DFT results

[DFT-r2SCAN] Ca2IrIn8 (P4/mmm, #123), 193Ir Mössbauer spectrum: quadrupole splitting (Ir) = 0.21 mm/s, field gradient Vzz (Ir) = 1.39 ×10²¹ V/m², field gradient's asymmetry (Ir) = 0.00
[r2SCAN with HSE06 band edges] In6TeO12 (R-3, #148), In_{i}, under the most favorable growth conditions for the defect (remark: further charges may be stable): formation energy with Fermi level at valence band top (charge +2) = -0.61 eV
[r2SCAN+rVV10] AsP3 (Pm, #6): rms displacement at 298 K (As, a) = 0.090 Å, rms displacement at 298 K (As, b) = 0.075 Å, rms displacement at 298 K (As, c) = 0.094 Å, rms displacement at 298 K (P, a) = 0.093 Å, rms displacement at 298 K (P, b) = 0.079 Å, rms displacement at 298 K (P, c) = 0.107 Å
[r2SCAN with HSE06 band edges] Hf7TiO16 (P1), Nb on Hf's site, site 1a at 0.48 0.48 0.5 (remark: further charges may be stable): classical barrier to nonradiative capture (hole capture at charge 0) = 4.65 eV
[r2SCAN+rVV10] LiTl3Np2Se6 (C2/m): formation energy = -1.18 eV/atom
[DFT-r2SCAN] LaScIr2Al (I-4m2, #119): field gradient Vzz (Ir) = 25.1 ×10²¹ V/m², field gradient's asymmetry (Ir) = 0.99, quadrupole coupling size (Ir) = 496 MHz, highest NQR line (Ir) = 286 MHz
[DFT-HSE06] Mg6SnO8 (Fm-3m), Mg vacancy (remark: The perfect crystal gains by a distortion that a defect or a carrier set off in another calculation, so it is probably unstable at 0 K, and these numbers are for the undistorted form): transition level above valence band (+2/+1) = 0.52 eV
[r2SCAN+rVV10] Gd3Au3Bi4 (I-43d, #220): field gradient Vzz (Au) = 0.124 ×10²¹ V/m², field gradient's asymmetry (Au) = 0.36
[DFT-r2SCAN] LaAuGa (P-6m2, #187): field gradient Vzz (Au) = 53.3 ×10²¹ V/m², field gradient's asymmetry (Au) = 0.00, quadrupole coupling size (Au) = 705 MHz, highest NQR line (Au) = 353 MHz
[r2SCAN + SOC] W2Se3S (P-6m2, #187) (remark: The undoped crystal's own electrons and holes change the coefficient by 10 μV/K or more up to 10¹⁸ per cm³ at 600 K and up to 10¹⁹ at 900 K, and the second set's often at heavier doping and lower temperature too. Those values, of which some even have their sign reversed, hang on the gap, and on giving electrons and holes the same relaxation time. r2SCAN usually makes a gap too narrow. HSE06 gives these bands a gap of 0.77 eV): undoped conductivity over relaxation time (c, 300 K) = 7.7e-06 ×10¹⁸ per Ω m s, undoped conductivity over relaxation time (c, 600 K) = 0.0028 ×10¹⁸ per Ω m s, undoped conductivity over relaxation time (c, 900 K) = 0.027 ×10¹⁸ per Ω m s
[DFT-r2SCAN] BaAl4O7 (Pmn21, #31): Miller ratio = 0.015 pm/V
[r2SCAN+rVV10] PbI2/BiBrTe vdW heterojunction: interface dipole = -0.047 eV